We ran HSE06 (relaxed in HSE06) on hydrogen interstitial (H_i) in a-InGaZnO4 quenched at a rate of 270 K/ps (mean across samples) (remark: a learned potential made the glass; the activation energy is too high, to judge by measurements) and found that its effective long-range hopping barrier with the deepest site as energy zero, charge +1 is 1.39 eV.

When the reaction In* + 3 F* + 2 Zn(C2H5)2(g) → In vacancy + InF(C2H5)2(g) + 2 ZnF(C2H5)(g) at a top In atom (originally bonded to 6 F) on InF3(01-12) (1.17 nm² cell) is calculated with HSE06-D3(BJ)//r²SCAN+rVV10 (remark: r2SCAN+rVV10 missed its lab check on which materials etch), the overall reaction energy per atom removed is 3.65 eV.

When anatase TiO2 with 4 Si for Ti in 8 formula units (one quasi-random cell, stress-free, space group P2221) is calculated with DD-PBE0 on r²SCAN+rVV10 geometries (remark: not checked against measurements), the computed band-gap energy is 3.70 eV.

We ran optB88-vdW//rev-vdW-DF2 on the reaction MoF* → Mo* + F* on Mo(321) precovered with 5.4 F per nm² (in-plane cell area 1.11 nm²) (remark: the same calculation in rev-vdW-DF2 missed its lab check on clean surfaces' barriers; the layer rearranges into a higher form than its reference, and a lower one may exist) and found that its activation energy from the adsorbed reactant is 0.61 eV.

We ran DFT-r2SCAN on the fcc Cu Σ13 (510)[001] symmetric tilt grain boundary containing S (1 solute atom per 0.98 nm²) (remark: not checked against measurements) and found that its free-surface segregation energy, ΔE_seg^FS, relative to substitutional solute in bulk Cu, with the solute where cleavage leaves it (negative = segregation favored) is -2.71 eV.

When the reaction Ni(CH3CH(CH2)CH3)Cl* → Ni(CH3C(CH2)CH3)Cl* + H* on Al/Ni-terminated NiAl(110) is calculated with optB88-vdW//rev-vdW-DF2 (remark: this method puts whole depositions too far uphill), the ΔE of reaction with adsorbates at infinite separation is -0.28 eV.

When a C atom (in C8H13Pt; bonded to 3 H and C) of the adsorbed product of the step Pt(MeCp)Me3 → Pt(MeCp)Me2* + Me* on Ru(0001), with a quarter layer of O in hcp hollows (2×2) (coverage 0.99 per nm²) is calculated with r²SCAN ΔSCF on r²SCAN+rVV10 geometries (remark: not checked against measurements; the product may have lower forms; the hole is probably overscreened in this small cell; a charge-transfer final state, so the main line may lie higher), the core-level C 1s binding-energy shift (relative to C bonded to 3 H and C in gaseous Pt(MeCp)Me3, after adding the adsorbate-free surface's work function) is 0.09 eV and the final-state (screening) part of the C 1s shift (relative to C bonded to 3 H and C in gaseous Pt(MeCp)Me3, after adding the adsorbate-free surface's work function) is -1.39 eV.

We ran ωB97M-V without VV10//ωB97X-D3(BJ) on gaseous B(O)Me (name: methyloxoboron) (remark: not checked against measurements) and found that its static isotropic electronic polarizability α_iso is 4.27 Å³.

When the reaction N-SiH2(NEt2)* + NH3 → N-SiH2(NH2)* + HNEt2 (co-reactant's ligand exchange; following N-H* + SiH2(NEt2)2 → N-SiH2(NEt2)* + HNEt2; the grafted Si is bonded to one NH of the surface) on β-Si3N4(0001) surface with 6.0 NH2/nm² and 6.0 NH/nm² (A = 1.50 nm² per surface cell) is calculated with HSE06-D3(BJ)//r²SCAN+rVV10 (remark: r2SCAN+rVV10 missed its lab check on barriers), the activation energy from the adsorbed state is 1.44 eV, the ΔETS with reactants at infinite separation as reference is 1.15 eV, the Eb,rev referenced to the adsorbed products is 1.37 eV and the maximum uphill energy along the full pathway through desorption, from any state to any later one is 1.44 eV.

We ran RPBE//rev-vdW-DF2 on *H2O → *OH + *H over Ni(111) and found that its activation energy from the adsorbed reactant is 1.01 eV and its transition-state level on the energy profile, with the gas-phase reactant as zero is 0.96 eV.

When the transfer of one hydrogen atom from adsorbed MoO2(NH3)Cl2 to the Mo/N-terminated β-Mo2N(001) surface to leave adsorbed MoO2(NH2)Cl2 is calculated with r²SCAN+rVV10//rev-vdW-DF2 (remark: this method puts whole depositions too far uphill), the ΔE of reaction with adsorbates at infinite separation is 0.34 eV.

We ran r²SCAN+rVV10 on the short-circuited Rh/KNbO3/Rh heterostructure (tetragonal P4mm film, all layers (001)-oriented) (17 cation planes thick, ending in NbO2, fcc Rh strained to fit the film, abrupt single-domain model) (remark: not checked against measurements; carriers spilled into the film in r2SCAN+rVV10, so barriers and fields reflect a pinned band edge, not the interface) and found that its film-center-to-bulk ratio of out-of-plane polarization is 76 %.

We ran a collision-limit estimate on PBE0-D3(BJ) with Lindemann falloff on the gas-phase reaction SiH3OCH(CH2N(CH3)2)(CH3) → CH3N(CH2)CH3 + SiH3OCHCH3 (remark: not checked against measurements) and found that its log10(k_max / s⁻¹) at 300 °C in 100 Pa N2, with k_max an upper bound on the rate constant is -7.1.

We ran r²SCAN+rVV10//rev-vdW-DF2 on the reaction Co(NO)* → Co* + NO* on Co/Si-terminated CoSi(100) (remark: this method puts whole depositions too far uphill; the energy of spin polarization is rev-vdW-DF2's; the slab's lower magnetic state isn't used) and found that its ΔE of reaction with adsorbates at infinite separation is 0.69 eV.

When gaseous Al(NH2) (name: amidoaluminium) is calculated with binary-encounter-Bethe (BEB) theory on Hartree-Fock orbitals with an ωB97M-V threshold (remark: not checked against measurements), the maximum total ionisation cross section by electron impact is 6.27 Å² and the electron energy at the peak of the ionisation cross section is 57 eV.

When [Ce(NH3)(H2O)8]³⁺ in aqueous solution (tricapped trigonal prismatic, doublet) is calculated with ωB97M-V/SMD//B3LYP-D4 with 12 explicit outer waters, the combined IAO charge of all outer-sphere H2O molecules is 0.75 e.